First-principles data

Calculations on Fe2In3 (space group P-3m1) with AM05 yield a density of states within about 0.2 eV of the Fermi energy of 0.567 states/eV per atom, a spin polarisation in the vicinity of the Fermi level of -48.34 % and a largest local spin magnetic moment μ_spin of 2.214 μ_B.

With SOGGA11, we obtain for VN2S6 (space group R3) a density of states within about 0.2 eV of the Fermi energy of 0.399 states/eV per atom.

Calculations on SrPdCu4 (space group P-6m2, #187) (+1.5% biaxial strain in the (0001) plane) with r²SCAN (remark: doubtful: the k-mesh, or the interpolation on it, may be too coarse) yield a density of states within about 0.2 eV of the Fermi energy of 0.290 states/eV per atom.

With LDA, we obtain for Np (space group Im-3m) a density of states within about 0.2 eV of the Fermi energy of 3.378 states/eV per atom and a mean magnitude of the group velocity on the Fermi surface of 2.901 10⁵ m/s.

Calculations on YPd2Al (space group P63/mmc, #194) with r²SCAN yield a density of states within about 0.2 eV of the Fermi energy of 0.548 states/eV per atom.

With mBEEF, we obtain for Ni2CuSn (space group Pmmn, #59) a density of states within about 0.2 eV of the Fermi energy of 0.495 states/eV per atom.

Calculations on Ir7Sn (space group Fm-3m, #225) (on the lattice of Pt7Sn) with LDA yield a density of states within about 0.2 eV of the Fermi energy of 0.936 states/eV per atom.

With r²SCAN-L, we obtain for Fe2Co3Ga (space group Cmmm, #65) a density of states within about 0.2 eV of the Fermi energy of 0.311 states/eV per atom, a spin polarisation in the vicinity of the Fermi level of 15.99 % and a largest local spin magnetic moment μ_spin of 2.841 μ_B.